{"formula": "Si-Si bond oxidation by H2O2 in water (silicon cluster model SiH2(OH)-SiH3)", "case": "3 additional explicit water molecules, 1 M etchant, stepwise oxidation", "xc": "ωB97M-V/SMD//B3LYP-D4", "remark": "this method missed its lab check; the change with temperature is unreliable", "Gibbs energy barrier at 80 °C (largest rise from the reactants or any minimum reached first) [kJ/mol]": 99.8, "log10 of the Eyring rate per bond in s⁻¹ (80 °C, 1 mol/L of etchant)": -1.9}
{"formula": "aqueous-phase Si–N bond breaking by NH3 in silicon nitride modeled by the Si(NHSiH3)2F-NHSiH3 cluster", "case": "plus 3 explicit H2O, etchant conc. 1 M, proceeding associatively", "xc": "ωB97M-V/SMD//B3LYP-D4", "remark": "this method missed its lab check; ωB97M-V's Si-N barriers are far below those from measured etch rates", "gas-phase electronic part of the Gibbs energy barrier at 25 °C [kJ/mol]": -11.6, "continuum solvation part of the Gibbs energy barrier at 25 °C [kJ/mol]": 9.5, "zero-point part of the Gibbs energy barrier at 25 °C [kJ/mol]": 15.6, "thermal enthalpy part of the Gibbs energy barrier at 25 °C [kJ/mol]": -4.2, "entropic (-TΔS) part of the Gibbs energy barrier at 25 °C [kJ/mol]": 65.3}
{"formula": "monoclinic zirconia", "case": "Ca replacing Zr, lowest-energy structure taken separately for each charge", "xc": "DFT (r2SCAN)", "remark": "a doubtful state; not checked against measurements", "relaxation volume (charge 0) [Å³]": 5.3, "slope of the formation energy with tensile biaxial strain in the (001) plane (charge 0) [meV/%]": -118, "slope of the formation energy with tensile strain under uniaxial stress along [100] (charge 0) [meV/%]": -42}
{"formula": "amorphous SiO2 with 4.1 OH/nm²", "case": "reaction O-[C3H9Si]* + MoO2Cl2 → O-MoO2Cl* + [C3H9Si]Cl at a full inhibitor layer of (diethylamino)trimethylsilane (bound by SiMe3(NEt2) + H* → SiC3H9* + C4H11N; 2.8 per nm²), less one molecule per cell,, 10 Pa gas pressure, 1.45 nm² cell", "xc": "transition-state theory on HSE06-D3(BJ)//r2SCAN+rVV10", "remark": "not checked against measurements; one patch of a glass that a learned potential made; the slab has a lower form; with estimated vibrations", "log10 of the net rate per site in s⁻¹, ignoring competing reactions (250 °C)": -9.8, "log10 of the net rate per site in s⁻¹, ignoring competing reactions (400 °C)": -7.7, "log10 of the net rate per site in s⁻¹, ignoring competing reactions (550 °C)": -6.3}
{"formula": "ordered Hf0.5Zr0.5O2", "sg": "#7", "case": "O self-interstitial, polar orthorhombic phase, Hf and Zr in alternate (001) planes, charge 0, on the O site with 2 Zr at 2.04 to 2.16 Å and 1 Hf at 2.13 Å, atom: O with 1 O at 1.46 Å, 2 Zr at 2.08 to 2.13 Å and 1 Hf at 2.73 Å, bonded to the defect's own O", "xc": "PBEsol ΔSCF on r2SCAN geometries", "remark": "such values missed their lab check", "core-level O 1s binding-energy shift (relative to the same site in the perfect crystal) [eV]": 2.38, "core-level O 1s binding-energy shift (relative to the mean over O's sites in the perfect crystal) [eV]": 2.16}
{"formula": "Ruddlesden-Popper form of Sr2TiO4", "case": "coherent (001) epilayer on SrVO3 substrate, SG I4/mmm", "xc": "DFT (PBEsol)", "remark": "not checked against measurements", "lowest zone-center optical phonon (28-atom cell, no LO-TO splitting) [cm-1]": 74, "highest zone-center optical phonon (28-atom cell, no LO-TO splitting) [cm-1]": 866}
{"formula": "iPrOH adsorbed on bare Cu2O(111)", "case": "intact molecule, surface coverage 0.81 nm^-2", "xc": "HSE06-D3//r2SCAN+rVV10", "adsorption energy (negative if bound) [eV]": -1.51}
{"formula": "the aqueous equilibrium [GaCl2(H2O)4]⁺ ⇌ [GaCl2(OH)(H2O)2] + H2O + H⁺", "xc": "r2SCAN-D4/SMD//B3LYP-D4 with 12 explicit outer waters", "remark": "the same calculation in ωB97M-V/SMD missed its lab check; the method's mean absolute error on like measurements is 2.6 log units", "pKa at 25 °C": 0.6}
{"formula": "clean amorphous HfO2", "case": "MoCl5 adsorbed on a full inhibitor layer of aniline (bound by aniline → C6H6N* + H*; 1.7 per nm²), less one molecule per cell,, 1.19 nm² supercell", "xc": "transition-state theory on optB88-vdW//r2SCAN+rVV10", "remark": "not checked against measurements; one patch of a glass that a learned potential made; the reference layer relaxed to a lower form; with estimated vibrations", "Arrhenius activation energy of molecular desorption (400 °C) [eV]": 2.69, "log10 of the rate constant of molecular desorption in s⁻¹ (250 °C)": -9.2, "log10 of the rate constant of molecular desorption in s⁻¹ (400 °C)": -3.4, "log10 of the rate constant of molecular desorption in s⁻¹ (550 °C)": 0.3}
{"formula": "Al(N(CH3)2)Cl2* → Al(N(CH3)2)Cl* + Cl* on the Al-terminated γ-TiAl(110) surface", "xc": "rev-vdW-DF2", "remark": "this method puts whole depositions too far uphill", "reaction energy (each species adsorbed separately) [eV]": 0.21}
{"formula": "LiPt", "sg": "#187", "xc": "PBEsol + Boltzmann transport", "remark": "the same calculation in r2SCAN missed its lab check", "phonon-limited resistivity at 373 K (along a) [μΩ cm]": 4.43, "phonon-limited resistivity at 373 K (along c) [μΩ cm]": 14.3, "phonon-limited resistivity at 373 K (averaged over directions) [μΩ cm]": 5.76}
{"formula": "2H-WSe2:Re (P63/mmc, [Re] = 6.7×10²⁰ cm⁻³, 4.17% of W sites)", "case": "bulk layered crystal, periodic array of neutral dopants, at the undoped r2SCAN+rVV10 lattice, site symmetry mm2, no spin-orbit coupling", "xc": "r2SCAN on r2SCAN+rVV10 geometries", "remark": "not checked against measurements; another form is close in energy, and other methods may prefer it", "calculated mean energy of the majority-spin impurity band in the gap (above the valence band edge) [eV]": 0.86, "calculated bottom of the majority-spin impurity band in the gap (above the valence band edge) [eV]": 0.65, "calculated top of the majority-spin impurity band in the gap (above the valence band edge) [eV]": 0.96, "filling of the majority-spin impurity band in the gap [%]": 97, "share on Re of the majority-spin impurity band in the gap [%]": 32, "share on Re's neighbors of the majority-spin impurity band in the gap [%]": 14}